First-principles data

Li1 Lu1 Mg1 N2 in P3m1, #156
functional: DFT-HSE06
calculated min. direct gap: 3.99 eV
calculated energy gap including spin-orbit interaction: 3.29 eV

B3 C3 Y1 in Pm3̄n, #223
functional: DFT-HSE06
calculated min. direct gap: 2.25 eV
calculated energy gap including spin-orbit interaction: 1.01 eV

O6 Sn1 Ta2 in P31m, #157
functional: DFT-HSE06
calculated min. direct gap: 3.47 eV

HfGe2F8 in C2/m
functional: DFT-HSE06
calculated min. direct gap: 6.21 eV

Al3 Br2 Li5 Se6 in I4̄3m, #217
functional: DFT-HSE06
calculated min. direct gap: 4.40 eV

As2 In1 O6 in Cc, #9
functional: DFT-HSE06
calculated min. direct gap: 3.87 eV
calculated energy gap including spin-orbit interaction: 3.81 eV
D_calc: 4.67 g/cm^3
energy relative to competing phases: 70 meV per atom

P4 Si3 in I4̄2m, #121
functional: DFT-HSE06
calculated min. direct gap: 1.28 eV

CdZn2Sn3N6 in C222
functional: DFT-HSE06
calculated min. direct gap: 0.82 eV
calculated energy gap including spin-orbit interaction: 0.82 eV